Computed values

When MnFe3 (P63/mmc) is calculated with mBEEF (remark: doubtful), the DOS within ~0.4 eV of EF is 0.893 states/eV per atom, the spin polarization around the Fermi energy is -6.13 % and the largest local magnetic moment (spin contribution) is 3.216 μB.

When the (11-20) surface of LuLaO2 (R-3m) (5.1 Å film) is calculated with DFT (r2SCAN), the γ_surf is 1.6 J/m².

When a neutral In vacancy in Zr2Pd2Ag2InAl (P-4m2) (32-atom cell) is calculated with DFT (r2SCAN), the maximum host-atom displacement is 0.137 Å.

We ran r2SCAN+rVV10+SOC on the (111) surface of vacancy-ordered double perovskite Cs2HfBr6 (Fm-3m) (18.7 Å film) and found that its theoretical smallest valence-to-conduction band gap at the same k-point is 3.539 eV.

We ran DFT (r2SCAN) on Hf substituting for La in SrLa2O4 (Fd-3m) (1 in 8) (remark: doubtful) and found that its ΔE_sub is 0.8 eV.

When Pt6NiZn2 (Fmmm) is calculated with hybrid DFT (HSE06), the theoretical Eg is 0.0 eV.

We ran DFT (PBEsol) on C16N8H48BrCl3 (P1) and found that its electron band mass is 1.12 m_e.

When the point defect Cu_Co in CoSnF6 (R-3) (1 out of 4) is calculated with mTASK, the net spin magnetisation per cell is 10 μB and the largest local magnetic moment (spin contribution) is 2.877 μB.

When Pt2CuAl3 (P-4m2) is calculated with DFT (r2SCAN), the DOS within ~0.4 eV of EF is 0.374 states/eV per atom.

When CsRb2Ag3Bi2 (R-3m) is calculated with hybrid DFT (HSE06), the B0 is 16 GPa.

When Ti5Re2Mo (Pmm2) is calculated with DFT (r2SCAN), the B0 is 171 GPa.

We ran DFT (r2SCAN) on the point defect Re_Co in TaCo2 (Fd-3m) (1 out of 16) (remark: doubtful) and found that its net spin magnetisation per cell is 22.53 μB.